DFT results

According to r2SCAN on HSE06 geometries, the (Al(Hf) + H(i)) complex in monoclinic hafnium oxide (P21/c, #14) (charge +1, spin 1/2, about C1 symmetry, nucleus: Hf with 7 O at 2.02 to 2.25 Å, 2.2 Å from the atom with the most spin) (remark: a lower, rearranged state exists; the isotropic part lacks core polarization) has an isotropic component of the ¹⁷⁷Hf hyperfine tensor of -13.0 MHz and a ¹⁷⁷Hf anisotropic hyperfine parameter b (A∥ = a + 2b) of 0.70 MHz.